DFT results

With r²SCAN, we obtain for amorphous indium-scandium oxide with a cation ratio of In:Sc = 5:1 (remark: a learned potential made the glass; not checked against measurements) a share of linked metal-oxygen polyhedra that share a corner of 65 %, a share of linked metal-oxygen polyhedra that share an edge of 34 % and a share of linked metal-oxygen polyhedra that share a face of 1 %. Calculations on the H interstitial near the interfaces of a HfO2/SiO2/Si(110) gate stack (1.7 Å into the amorphous HfO2 from interface 3, the second interface of SiO2 with HfO2, bonded to 1 O at charge +1, bonded to 2 Hf at charge -1, Fermi level at the VBM of Si, against H2 molecules) with HSE (remark: one site in one model; not checked against measurements) yield a defect formation energy in charge state +1 of -1.16 eV, a defect formation energy in charge state 0 of 2.42 eV and a defect formation energy in charge state -1 of 1.76 eV. With HSE06 on r2SCAN geometries, we obtain for InP in F-43m, no. 216 (pure shear stress on the (111) plane in the [-1-12] direction) (remark: past the first instability in r2SCAN; on a coarse k-mesh that may miss the band edges) an E_g at σ_max(r2SCAN) of 0.00 eV. Calculations on Cl on C's site in 4H-SiC in P63mc (on the hexagonal site of C, net spin 1 μB at charge +2 and 0 μB at charge +1) with HSE (remark: the spin is unsure) yield a double donor level (2+/1+) above E_v of 2.21 eV and a double donor level (2+/1+) below E_c of 0.94 eV. Calculations on Er at a substitutional site in Si with r2SCAN with HSE06 band edges (remark: not converged with the cell's size; a charge may not be stable; this method missed its lab check on levels) yield a ZPL energy for hole capture by the -1 charge state of 0.67 eV. Calculations on the Xe–Lu pair (neutral atoms, isolated) (lowest-lying state found, unrestricted orbitals) with scalar-relativistic Hartree-Fock (remark: unlike r2SCAN's) yield a number of unpaired electrons (n_α − n_β) at r = 0.4 Å of 3 and a number of unpaired electrons (n_α − n_β) at r = 1.3 Å of 3. With r2SCAN-D4/SMD//B3LYP-D4, we obtain for Si–O bond cleavage by aqueous H2F3⁻ in the low-k organosilicate cluster model Si(CH3)(OH)2-OSiH3 (3 additional explicit water molecules, 1 M etchant, associative mechanism) (remark: this method missed its lab check; the change with temperature is unreliable) a log10 of the Eyring rate constant per bond (s⁻¹) at 80 °C and 1 M etchant of 3.8. With r²SCAN, we obtain for a complex of a H interstitial defect and a C-for-Al substitution in α-Al2O3 (charge +2, C1 symmetry, local vibrational mode: the 6th highest of 6, mostly of atoms other than the defect's H and C) (remark: may depend on the cell's size and k-points) a proportion of the vibrational mode's kinetic energy carried by an O neighbour 1.29 Å away from the C of the defect (greatest share of 3 such neighbours) of 0.33, a proportion of the vibrational mode's kinetic energy carried by an O neighbour 1.29 Å away from the C of the defect (2nd greatest share of 3 such neighbours) of 0.33 and a fraction of the mode's kinetic energy on an O atom 1.29 Å from the defect's C (3rd largest fraction among 3 such atoms) of 0.33. Calculations on CH3CNCH3 on the (10-11) surface of ruthenium with rev-vdW-DF2 (remark: this method missed its lab check) yield an energy of formation from CH4(g), NH3(g) and H2(g) of 1.21 eV. Calculations on P adatom on free-standing monolayer 2H-WS2 with HSE (remark: the same atoms are lower as another defect; not checked against measurements) yield a binding energy of the free neutral atom to the sheet (positive if bound) of 0.24 eV. With B2GP-PLYP-D3(BJ)//ωB97X-D3(BJ), we obtain for the gas-phase dissociation SiClI → SiCl + I (remark: not checked against measurements) a bond dissociation energy at 0 K of 2.93 eV. With r²SCAN, we obtain for an H atom (neighbours Ga at 1.68 Å (which has 4 O), In at 1.97 Å (5 O); nearest O at 2.51 and 2.56 Å) at an O vacancy holding two H (charge +2; as one H on metal and a hydroxyl; the missing O was bonded to 1 In and 2 Ga; nearest metals Ga at 2.0 Å, In at 2.0 Å, Ga at 2.5 Å, Zn at 3.5 Å and Ga at 3.5 Å) in amorphous multicomponent oxide with In, Ga and Zn cations in a mole ratio of 2:3:1 (remark: such values missed their lab check, which had only other elements; a learned potential made the glass) a C_Q(²H) of 0.064 MHz and an asymmetry parameter η of the electric field gradient tensor of 0.26.